Simulation summary

RPBE//rev-vdW-DF2 gives breakdown of Ru(CO)3 already adsorbed on ruthenium (10-15) into Ru(CO)2* and CO* an intrinsic activation energy of the surface step, from the adsorbed reactant of 0.01 eV.
DFT (r2SCAN) predicts that a Ga atom (bonded to 5 O; 3.26 Å from the defect) at interstitial H (charge -1; as a hydroxyl; nearest metals Zn at 2.4 Å, Ga at 2.5 Å, In at 2.6 Å, In at 2.7 Å and Zn at 3.0 Å) in amorphous InGaZnO4 (cooled at 3 K/ps) (remark: not checked against measurements; a learned potential made the glass; it may ionize in a larger cell; metals trap two of the electrons, and in HSE06 such forms are almost never as stable as charge +1; includes a lasting rearrangement of the glass; without the cell's charged background, about 0.2 eV higher per unit of positive charge; with the core hole its sign may differ) has an initial-state ΔBE(Ga 1s) vs. the Ga mean in the defect-free film of -0.05 eV and an initial-state ΔBE(Ga 1s) vs. the same atom without the defect of 0.34 eV.
PBE0-D3(BJ)//ωB97X-D3(BJ) gives the gas-phase dissociation NC4H8 → C4H7N (SMILES C1=NCCC1) + H (parent molecule: the neutral radical of the pyrrolidino ligand) (remark: not checked against measurements) a bond strength (BDE, 0 K) of 1.38 eV.
transition-state theory on r2SCAN+rVV10 predicts that the reaction [C4H10O3P]* + Ru(chd)(CO)3 → [C4H10O3P]Ru(chd)(CO)2* + CO (Ru(chd)(CO)3 = tricarbonyl(1,3-cyclohexadiene)ruthenium) at a full inhibitor layer of butylphosphonic acid (bound by BuPO3H2 + OH* → PC4H10O3* + H2O; 3.4 per nm²) on a-SiO2 (4.1 OH/nm²) (1.45 nm² cell, gas at 10 Pa) (remark: not checked against measurements; from a constrained structure, not a true saddle; one patch of a glass that a learned potential made; the slab has a lower form; with estimated vibrations) has a log10 of the site-normalised net rate (s⁻¹) at 150 °C, parallel reactions not considered of -14.0, a log10 of the site-normalised net rate (s⁻¹) at 250 °C, parallel reactions not considered of -11.4 and a log10 of the site-normalised net rate (s⁻¹) at 350 °C, parallel reactions not considered of -9.6.
rev-vdW-DF2//r2SCAN+rVV10 gives bis(ethylbenzene)molybdenum adsorbed on bare Mo(110) surface (1.12 nm² cell) (remark: this method missed its lab check on desorption; a structure isn't fully relaxed; crowded by its periodic images; the adsorbed molecule has a nearly broken bond) a molecular ΔE_ads (negative for binding) of -3.51 eV.
HSE06-D3(BJ)//r2SCAN+rVV10 gives the reaction Ru(tmm)(CO)3 → Ru(tmm)(CO)2* + CO (Ru(tmm)(CO)3 = tricarbonyl(trimethylenemethane)ruthenium) at a full inhibitor layer of butanoic acid (bound by nPrCOOH + NH2* → C4H7O2* + NH3; 4.3 per nm²) on amorphous Si3N4 surface with 4.3 NH2 nm⁻² and 4.3 NH nm⁻² (1.16 nm² cell) (remark: not checked against measurements; from a constrained structure, not a true saddle; its edge-sharing tetrahedra may be unusually reactive; one patch of a glass that a learned potential made; the slab has a lower form) an E_TS − E(separated reactants) of 3.11 eV, an E_a from the adsorbed state of 3.74 eV and a change in transition-state energy on inhibition, inhibited minus uninhibited, most favourable site on each surface of 2.27 eV.
r2SCAN-D4//ωB97X-D3(BJ) predicts that the gas-phase dissociative ionization e⁻ + BMe(OtBu) → B(OtBu)⁺ (as loosely held pieces) + CH3 + 2 e⁻ (remark: not checked against measurements) has a thermodynamic energy threshold E_thr at 0 K of 10.29 eV.
rev-vdW-DF2//r2SCAN+rVV10 predicts that the reaction H(surface) + 1/2 F2(g) → F(surface) + 1/2 H2(g) on Si(111), with one H on each top Si atom, after replacing 0.9 H per nm² by F (1.15 nm² cell) (remark: r2SCAN+rVV10 missed its lab check on metals) has a mean ΔE_rxn from zero up to this coverage of -3.69 eV.
CCSD(T)//ωB97X-D3(BJ) gives the gas-phase ion-pair formation e⁻ + GaCl(OMe) → GaCl⁻ + OCH3⁺ (rearranged) + e⁻ (remark: not checked against measurements) a thermodynamic energy threshold E_thr at 0 K of 8.46 eV.
B2GP-PLYP-D3(BJ)//ωB97X-D3(BJ) predicts that the gas-phase dissociative electron attachment e⁻ + SbO2Cl → SbOCl + O⁻ (remark: not checked against measurements) has a thermodynamic energy threshold E_thr at 0 K of 0.77 eV.
hybrid DFT (HSE06) gives the (Mg_Hf–H_i) defect complex in monoclinic HfO2 (P21/c, No. 14) (charge 0, spin 1/2, about C1 symmetry, nucleus: O with 1 H at 1.69 Å, 2 Hf at 2.06 to 2.10 Å and 1 Mg at 2.11 Å, 2.7 Å from the atom with the most spin) (remark: this charge is never the stable one) a ¹⁷O isotropic hyperfine coupling constant of -8.35 MHz, an anisotropic part b of the ¹⁷O hyperfine interaction (A∥ = a_iso + 2b) of -6.02 MHz, a quadrupolar coupling constant χ of oxygen-17 of 1.16 MHz, an asymmetry parameter of the electric-field-gradient (EFG) tensor of 0.71, a ∫(ρ↑ − ρ↓) dV over the atom's Voronoi cell of 0.034 electrons and a site-projected net spin of s character (PAW sphere) of 0.001 electrons.
DFT (r2SCAN) predicts that wurtzite AlN with 16.7% Mg and 8.33% Ta on the cation sublattice ((0001) film at -3% biaxial strain, one quasi-random Al36Mg8Ta4N48 cell, single domain) (remark: not checked against measurements) has a piezoelectric stress coefficient e33 of 1.09 C/m2, a piezoelectric stress coefficient e31 of -0.70 C/m2, a piezoelectric stress coefficient e15 of -0.48 C/m2 and an e31,f of -1.05 C/m2.